First-principles data

Compound; Case; Functional; Remark; Result
amorphous InGaZnO4 quenched at 270 K/ps; "O atom (neighbours Zn at 1.99 Å (which has 3 O), Ga at 1.99 Å (5 O), Ga at 2.05 Å (5 O), In at 2.20 Å (6 O); 2.74 Å from the defect) at an O vacancy (charge 0; the missing O was bonded to 1 Ga and 2 Zn; nearest metals Ga at 1.5 Å, Zn at 1.7 Å, Zn at 1.9 Å, Ga at 2.7 Å and Ga at 2.7 Å)"; HSE06 on r2SCAN geometries; "such values missed their lab check; a learned potential made the glass; includes a lasting rearrangement of the glass"; "quadrupole coupling C_Q of ¹⁷O -1.35 MHz; field-gradient asymmetry η 0.29"
amorphous InGaZnO_x (In/Ga/Zn molar ratio 1/3/6); "O atom (bonded to 1 In and 2 Zn; 3.29 Å from the defect) at an O vacancy (charge 0; the missing O was bonded to 1 Ga and 2 Zn; nearest metals Zn at 1.6 Å, Ga at 1.6 Å, Zn at 2.2 Å, Zn at 2.6 Å and Ga at 3.3 Å)"; r2SCAN meta-GGA; "such values missed their lab check; a learned potential made the glass"; "quadrupole coupling C_Q of ¹⁷O 4.55 MHz; field-gradient asymmetry η 0.23"
amorphous Ga2O3; "O atom (bonded to 3 Ga; 3.80 Å from the defect) at an O vacancy (charge 0; the missing O was bonded to 3 Ga; nearest metals Ga at 1.2 Å, Ga at 1.9 Å, Ga at 2.5 Å, Ga at 3.3 Å and Ga at 3.4 Å)"; r2SCAN meta-GGA; "such values missed their lab check; a learned potential made the glass; includes a lasting rearrangement of the glass"; "quadrupole coupling C_Q of ¹⁷O 3.54 MHz; field-gradient asymmetry η 0.71"
amorphous In2O3; "O atom (bonded to 3 In; 3.30 Å from the defect) at an O vacancy holding one H (charge -1; as H on metal; the missing O was bonded to 3 In; nearest metals In at 1.4 Å, In at 1.9 Å, In at 2.3 Å, In at 3.1 Å and In at 3.8 Å)"; LAK on r2SCAN geometries; "such values missed their lab check; a learned potential made the glass; metals trap two of the electrons, and in HSE06 such forms are almost never as stable as charge +1"; quadrupole coupling C_Q of ¹⁷O 4.49 MHz
amorphous indium-zinc oxide (5:1 In:Zn); "O atom (bonded to 3 In; 3.41 Å from the defect) at an O vacancy holding one H (charge +1; as H on metal; the missing O was bonded to 3 In; nearest metals In at 2.1 Å, In at 2.3 Å, In at 2.5 Å, In at 3.1 Å and In at 3.2 Å)"; r2SCAN meta-GGA; "such values missed their lab check; a learned potential made the glass"; "quadrupole coupling C_Q of ¹⁷O 3.57 MHz; field-gradient asymmetry η 0.85"
amorphous InGaZnO_x (In/Ga/Zn molar ratio 3/1/1); "O atom (bonded to 2 In and 1 Ga; 3.91 Å from the defect) at an O vacancy holding one H (charge -1; as H on metal; the missing O was bonded to 2 In and 1 Zn; nearest metals Ga at 1.1 Å, Zn at 1.8 Å, Zn at 2.0 Å, In at 3.3 Å and Zn at 3.4 Å)"; LAK on r2SCAN geometries; "such values missed their lab check; a learned potential made the glass; it may ionize in a larger cell; metals trap two of the electrons, and in HSE06 such forms are almost never as stable as charge +1"; quadrupole coupling C_Q of ¹⁷O 5.16 MHz
amorphous InGaZnO_x (In/Ga/Zn molar ratio 1/2/1); "O atom (bonded to 1 In, 1 Ga and 1 Zn; 3.81 Å from the defect) at an O vacancy holding two H (charge 0; as two H on metals; the missing O was bonded to 1 In, 2 Ga and 1 Zn; nearest metals Ga at 1.8 Å, Ga at 2.1 Å, In at 2.1 Å, Zn at 2.6 Å and Zn at 3.6 Å)"; HSE06 on r2SCAN geometries; "such values missed their lab check; a learned potential made the glass; the sign means little, as η is near 1"; quadrupole coupling C_Q of ¹⁷O 4.38 MHz
amorphous InGaZnO_x (In/Ga/Zn molar ratio 4/2/3); "O atom (bonded to 1 In, 1 Ga and 1 Zn; to 2 In, 1 Ga and 1 Zn without the defect; 3.30 Å from the defect) at interstitial H (charge -1; as a hydroxyl; nearest metals In at 2.6 Å, In at 2.7 Å, In at 2.8 Å, In at 2.8 Å and Zn at 3.1 Å)"; r2SCAN meta-GGA; "such values missed their lab check; a learned potential made the glass; it may ionize in a larger cell; metals trap two of the electrons, and in HSE06 such forms are almost never as stable as charge +1; includes a lasting rearrangement of the glass"; "quadrupole coupling C_Q of ¹⁷O 4.70 MHz; field-gradient asymmetry η 0.23"